the formation of 2 NH2* from N2H4* on Ru(0001) with acac preadsorbed at an areal density of 1.9 nm⁻² (1.59 nm² cell, acac: acetylacetonate) was studied in harmonic transition-state theory on optB88-vdW//rev-vdW-DF2 (remark: the same calculation in rev-vdW-DF2 missed its lab check on clean surfaces' barriers), where its log10 kf(200 °C) in s⁻¹ equals 8.1, its log10 kf(300 °C) in s⁻¹ equals 9.0, its log10 kf(400 °C) in s⁻¹ equals 9.7 and its log10 of the backward rate constant in site⁻¹ s⁻¹ at 300 °C and unit coverages equals -1.6.
Within harmonic transition-state theory on rev-vdW-DF2, the reaction NbCl4* → NbCl3* + Cl* on Si-terminated NbSi2(10-12) (remark: this method missed its lab check on barriers; the saddle is mainly another motion than the bond's breaking) is found to have a log10 kf(200 °C) in s⁻¹ of 11.5, a log10 kf(300 °C) in s⁻¹ of 11.7 and a log10 kf(400 °C) in s⁻¹ of 11.9.